Simulation summary

Within r2SCAN meta-GGA, a neutral Ti interstitial in Ti3PtSi4 (Pm) (32-atom cell, from the pure elements) (remark: doubtful: it includes the strain energy of another functional's geometry) is found to have a formation energy of 1.4 eV. The Vac(Ge)× defect in ordered Pt₂Ge₀.₅Si₀.₅ (Cmmm) (24-atom cell, from the pure elements) was studied in r2SCAN meta-GGA, where its formation energy equals 2.0 eV. The Sb(Y)× defect in half-Heusler PtSbY (24-atom cell, from the pure elements) was studied in r²SCAN+SOC, where its formation energy equals 3.9 eV. A neutral La vacancy in LaIn2N3 (P-3m1) (24-atom cell, from the pure elements) was studied in DFT (PBEsol), where its formation energy equals 6.6 eV.